Calculated properties

Formula	System	Theory	Remark	Result
gas-phase dissociative ionization e⁻ + SiMe3(OPh) → SiMe2(OPh)⁺ + CH3 + 2 e⁻	-	r2SCAN-D4//ωB97X-D3(BJ)	not checked against measurements	thermochemical threshold at 0 K 9.81 eV
the gas-phase dissociation CrI3⁻ → CrI2⁻ + I	-	ωB97M-V//ωB97X-D3(BJ)	not checked against measurements; unsure, as CCSD(T) disagrees	dissociation energy at 0 K 2.51 eV
α-cristobalite SiO2(101) surface with 4.9 single silanol groups per nm²	Zn atom (in C2H5Zn; bonded to C, and to O of the surface) of the adsorbed product of the step O-SiMe3* + ZnEt2 → O-ZnEt* + SiMe3Et (earlier: SiMe3(NMe2) binds at O-H and loses NMe2 as HNMe2), θ = 0.61 nm⁻²	r2SCAN ΔSCF on r2SCAN+rVV10 geometries	its lab check passed, but had no case like this; its calibration, in a metal, may not carry over; the product may have lower forms	Zn 2p3/2 binding energy (referenced to the vacuum level of the adsorbate-free surface, calibrated to one measured line) 1028.15 eV
Al(dmap)Cl2 adsorbed on Al/Ni-terminated NiAl(110)	dmap: 1-dimethylamino-2-propoxide	rev-vdW-DF2	this method missed its lab check; an adsorbate has partly split	ΔE_ads (negative for stable adsorption) -1.74 eV; formation energy (against Al(s), CH4(g), H2O(g), NH3(g), HCl(g) and H2(g)) -1.25 eV
gas-phase dissociative electron attachment e⁻ + Sn(allyl)Me3 → Sn(allyl)Me2⁻ + CH3	-	PBE0-D3(BJ)//ωB97X-D3(BJ)	not checked against measurements	thermochemical threshold at 0 K 1.14 eV
diamond (C)	substitutional molybdenum (MoC), total magnetic moment 0 μB for q = +2 and 1 μB for q = +1	DD-r2SCAN	such values missed their lab check	vertical transition energy for radiative electron capture, initial charge state +2 4.78 eV; E_opt (vertical), hole photoionization to the valence band from charge +2 0.81 eV
fluorinated α-Al2O3(0001), with 10.2 F per nm²	ligand transfer F* + SiCl2(CH3)2 → Cl* + SiFCl(CH3)2, which hands Cl to a top Al atom (originally bonded to 2 O and 2 F), 1.37 nm² cell	r2SCAN+rVV10	the starting site has a lower form	bond length of the newly formed Cl–Al bond in the product state 2.06 Å
Al,Gd-codoped polar orthorhombic (Pca2_1) ZrO2 with Al on 3.12% and Gd on 3.12% of the cation sites and compensating vacancies on 1.56% of the O sites	zero stress, single Zr30AlGdO63 SQS, homogeneous polarization switching via Pbcm, O ions crossing the cation planes	DFT-r2SCAN	not checked against measurements	ferroelectric switching energy barrier 128.9 meV per formula unit; relative energy of the reversed state (initial state = 0, dopants not redistributed) -0.4 meV per formula unit; spontaneous polarisation along c, taken as half the switched charge 71.4 μC/cm²